Computed values

compound; symmetry; method; mean atomic volume [Å3/atom]
K2Zn3SiP4; Ibam; HSE; 22.1